Ti2ZrMoC4 (R3m), (11-20) surface, 4.7 Å film by DFT-r2SCAN -> work function 3.9 eV
V5P3 (P63/mcm, #193), neutral missing vanadium atom (15-fold site), supercell of 32 atoms, under phosphorus-rich conditions by DFT-PBEsol -> defect formation energy 0.6 eV
PdRh2 (P-3m1, #164), Pd-site Au, 1 out of 9 by DFT-HSE06 -> substitution energy 0.2 eV
H2InPO5(0 0 1) (P-1, #2), 13.0 Å thick film by DFT-r2SCAN -> ionization energy 7.6 eV
Al2GaSc3N6 (P-3m1, #164), neutral Al antisite on the Ga site, 48-atom host supercell, chemical potentials taken from the elemental phases by SevenNet-0 (machine-learned potential) -> defect formation energy -2.3 eV
W3NbS3Se5 (Cm, #8), neutral missing W atom (site 2 of 3), simulation box of 24 atoms by r2SCAN+D3(BJ) (remark: doubtful: the cell, or its vacuum, may be too small for this result) -> density of states within about 0.4 eV of the Fermi level 0.141 states/eV per atom
Ga2In5P3As4 (Cm, #8) by DFT-HSE06 -> calculated widest gap near the Fermi level 0.650 eV, calculated gap between filled and empty levels 0.650 eV
ZrIn2Br6 (R-3, #148) by r2SCAN+rVV10 -> energy of formation -1.4 eV/atom
Li2NbO3 (C2/m) by DFT-PBEsol (remark: without LO-TO splitting) -> top optical phonon 673 cm-1
Ag7Al3 (P-1), (001) surface, 14.0 Å film by optB88-vdW -> calculated band gap 0.0 eV
LiO (P-6m2, #187) by DFT-PBEsol -> elastic constant C44 10.29 GPa, Poisson's ratio (Hill average) 0.301
ordered Ta1.5Nb0.5MnRu3 (I4mm, #107) by PBEsol+SOC -> net moment 0.7 μB/atom
PtCa2P, (010) slab, ca. 9 Å thick, in the ordered crystal's own setting, outermost Ca sites occupied by Sr by vdW-DF3-opt1 -> calculated band gap 0.0 eV
SbTeBr (P3m1, #156), two-dimensional structure, 2-layer-thick film by LAK -> mean electron mass 0.22 m_e
8H-ZnS, Zn-site Ru (site 2 of 4), 1 out of 24 by SCAN0 (remark: doubtful: the run may have ended in a false, metastable or unconverged electronic or spin state) -> calculated widest gap near the Fermi level 1.246 eV, calculated gap between filled and empty levels 0.000 eV; vs expt.: undoped ZnS (8H, P63mc): band gap 3.83 eV
Mg6InAl (P4/mmm), Sn substituting for Mg (next to 4 In and 8 Mg), 1 in 24 by BLYP (remark: doubtful: it includes the strain energy of another functional's geometry) -> substitution energy 0.3 eV
NiAs-type NbS(10-10) (P63/mmc, #194), 11.3 Å thick film by mBEEF (remark: doubtful: it includes the strain energy of another functional's geometry) -> surface energy 0.6 J/m2
SrScSb (P4/nmm) by DFT-HSE06 -> calculated band gap 0.0 eV
Sr2CN2F2(11-20) (P-3m1, #164), 10.0 Å thick film by DFT-PBEsol -> electron affinity 1.1 eV
Rh3Hf2Y (P4/mmm, #123) by HISS -> calculated band gap 0.0 eV
Rh6Hf2C(1 1 1) (Fm-3m, #225), 18.3 Å thick film by DFT-HSE06 -> density of states within about 0.2 eV of the Fermi level 0.605 states/eV per atom
Ta2O5 (Cmmm), Ru substituting for Ta, 1 in 8 by MGGAC -> net spin moment of the cell 3.022 μB
Co5Ir (Cm, #8), neutral Ir antisite on the Co site (site 4 of 5), simulation box of 36 atoms by DFT-r2SCAN -> density of states within about 0.4 eV of the Fermi level 0.847 states/eV per atom, spin polarisation near the Fermi level -51.11 %, net spin moment of the cell 55.8 μB, largest spin moment on one atom 1.966 μB
Ta2Si (I4/mcm, #140), Ta-site Ti, 1 out of 16 by DFT-HSE06 -> substitution energy -0.2 eV
AlPSSe3 (P1, #1), neutral Se antisite on the S site, simulation box of 36 atoms by DFT-HSE06 -> calculated widest gap near the Fermi level 2.507 eV, calculated gap between filled and empty levels 2.507 eV
CoLaSrH6(1 1 0) (F-43m, #216), 5.1 Å thick film by PBEsol+SOC -> surface energy 0.8 J/m2
AlMnSi (Pnma, #62), neutral Si antisite on the Mn site, 24-atom host supercell, chemical potentials taken from the elemental phases by DFT-r2SCAN -> defect formation energy 4.5 eV
alpha-Sn, substitutional Cu, 1 out of 32 by DFT-HSE06 (remark: doubtful) -> substitution energy 1.8 eV
CeTiGe (P4/nmm) by MS-PBEl -> density of states within about 0.2 eV of the Fermi level 1.507 states/eV per atom, spin polarisation near the Fermi level 55.10 %, largest spin moment on one atom 0.849 μB
In6TeS2Se3 (Cm, #8), neutral missing S atom (site 2 of 2), simulation box of 36 atoms by HSE06+D3(BJ) -> calculated widest gap near the Fermi level 0.996 eV, calculated gap between filled and empty levels 0.996 eV
Pd3Sc2Mg(10-10) (P-3m1, #164), 7.9 Å thick film by DFT-r2SCAN -> density of states within about 0.2 eV of the Fermi level 0.664 states/eV per atom
Cs4TeHI(1 0 0) (I4mm, #107), 11.3 Å thick film by DFT-r2SCAN -> electron affinity 0.8 eV